According to r2SCAN, CuHf2O5 (P21/c) has a density of 9.26 g/cm³, an energy above competing phases of 43 meV/atom and a cohesive energy of 6.85 eV/atom.
According to r2SCAN, PdSi6 (C2/m) has a density of 3.38 g/cm³, an energy above competing phases of 36 meV/atom, a cohesive energy of 4.70 eV/atom and a states at Fermi level of 0.11 per eV per atom.
At the r2SCAN+rVV10 level, V2Te3 (C2/m) (non-spin-polarized) shows a density of 6.67 g/cm³, a cohesive energy of 3.83 eV/atom and a states at Fermi level of 0.698 per eV per atom.
According to r2SCAN, Fe3Co4Rh (P4/mbm) has a density of 8.87 g/cm³, an energy above competing phases of 26 meV/atom, a cohesive energy of 4.94 eV/atom and a states at Fermi level of 0.64 per eV per atom.
At the r2SCAN level, TbCoIn2 (Pmma) shows a density of 8.66 g/cm³, an energy above competing phases of 79 meV/atom and a states at Fermi level of 0.54 per eV per atom.
According to r2SCAN+U, BaSrTiF6 (C2/m) has a density of 4.59 g/cm³ and an energy above competing phases of 71 meV/atom.
At the r2SCAN level, MnCo2Ir (P4/mmm) shows a density of 11.90 g/cm³, an energy above competing phases of 73 meV/atom, a cohesive energy of 5.11 eV/atom and a states at Fermi level of 0.44 per eV per atom.
According to r2SCAN, Cu2NbO3 (P4/nmm) has a density of 6.88 g/cm³, an energy above competing phases of 356 meV/atom, a cohesive energy of 5.25 eV/atom and a states at Fermi level of 0.08 per eV per atom.
According to r2SCAN, Zr3TaN4 (R-3m) has a density of 9.10 g/cm³, a cohesive energy of 7.23 eV/atom and a states at Fermi level of 0.343 per eV per atom.
According to r2SCAN, V4SiC3 (P63/mmc) has a density of 5.52 g/cm³, an energy above competing phases of 66 meV/atom, a cohesive energy of 6.34 eV/atom and a states at Fermi level of 0.71 per eV per atom.
At the r2SCAN level, Ca3Zn2O5 (R-3m) shows a density of 4.59 g/cm³, an energy above competing phases of 143 meV/atom and a cohesive energy of 4.78 eV/atom.
According to r2SCAN, CuW2O6 (P-1) has a density of 7.41 g/cm³, an energy above competing phases of 72 meV/atom, a cohesive energy of 6.08 eV/atom and a states at Fermi level of 0.14 per eV per atom.
At the r2SCAN+rVV10 level, Sr2HfS4 (P21/c) shows a density of 4.43 g/cm³, an energy above competing phases of 65 meV/atom and a cohesive energy of 5.43 eV/atom.
At the r2SCAN level, AlTi4Mo16S32 (P-43m) shows a density of 4.74 g/cm³, an energy above competing phases of 100 meV/atom, a cohesive energy of 4.86 eV/atom and a states at Fermi level of 0.30 per eV per atom.
According to r2SCAN+rVV10, Zn3Sb2As4 (C2/c) has a density of 5.31 g/cm³, an energy above competing phases of 20 meV/atom and a cohesive energy of 2.68 eV/atom.
According to r2SCAN, CoZnB (C2/m) has a density of 7.57 g/cm³, an energy above competing phases of 38 meV/atom, a cohesive energy of 4.28 eV/atom and a states at Fermi level of 0.28 per eV per atom.
At the r2SCAN+rVV10 level, Ag4NiTe4 (P-1) shows a density of 8.08 g/cm³, an energy above competing phases of 49 meV/atom, a cohesive energy of 3.15 eV/atom and a states at Fermi level of 0.21 per eV per atom.
According to r2SCAN, Ti2Pt3Ag (Pma2) has a density of 13.80 g/cm³, a cohesive energy of 5.65 eV/atom and a states at Fermi level of 0.371 per eV per atom.
According to r2SCAN+rVV10, LaHfSbO5 (P2/m) has a density of 7.14 g/cm³, an energy above competing phases of 79 meV/atom and a cohesive energy of 6.56 eV/atom.
At the r2SCAN level, Nd13Co18H24 (P4/mmm) shows a density of 6.64 g/cm³, an energy above competing phases of 50 meV/atom and a states at Fermi level of 0.46 per eV per atom.
At the r2SCAN+rVV10 level, AuCrSnTe5 (Cm) shows a density of 7.24 g/cm³, an energy above competing phases of 36 meV/atom, a cohesive energy of 3.17 eV/atom and a states at Fermi level of 0.24 per eV per atom.
At the r2SCAN+U level, Ba2NiPdO5 (C2/c) shows a density of 6.19 g/cm³ and an energy above competing phases of 54 meV/atom.
At the r2SCAN level, Zn3In2N4 (R-3m) shows a density of 6.24 g/cm³, an energy above competing phases of 50 meV/atom, a cohesive energy of 3.16 eV/atom and a states at Fermi level of 0.03 per eV per atom.
According to r2SCAN, Sr2SbI (R-3m) has a density of 4.37 g/cm³, an energy above competing phases of 6 meV/atom and a cohesive energy of 3.43 eV/atom.
According to r2SCAN+rVV10, BiSc2AlTe5 (P21/m) (non-spin-polarized) has a density of 5.42 g/cm³, a cohesive energy of 3.93 eV/atom and a states at Fermi level of 0.136 per eV per atom.
At the r2SCAN+rVV10 level, YAl3S6 (Pbca) shows a density of 2.98 g/cm³, an energy above competing phases of 40 meV/atom and a cohesive energy of 4.92 eV/atom.
At the r2SCAN level, YIrS3 (Pnma) shows a density of 6.84 g/cm³, an energy above competing phases of 48 meV/atom and a cohesive energy of 5.43 eV/atom.
At the r2SCAN+rVV10 level, Al(NO3)2F (R-3) shows a density of 2.43 g/cm³, an energy above competing phases of 43 meV/atom and a cohesive energy of 4.32 eV/atom.
At the r2SCAN+U level, InGaV2O6 (C2/m) shows a density of 5.56 g/cm³ and an energy above competing phases of 12 meV/atom.
Experimentally, TiO2 (rutile, P42/mnm) has a density of 4.2 g/cm³ (293 K). At the r2SCAN+U level, TiO2 (P-31m) shows a density of 4.32 g/cm³.
According to r2SCAN, Ir2Zn3Sn5 (P3) has a density of 8.98 g/cm³, an energy above competing phases of 24 meV/atom, a cohesive energy of 3.68 eV/atom and a states at Fermi level of 0.28 per eV per atom.
According to r2SCAN, Hf3TiN5 (P-1) has a density of 9.96 g/cm³, an energy above competing phases of 88 meV/atom, a cohesive energy of 7.10 eV/atom and a states at Fermi level of 0.24 per eV per atom.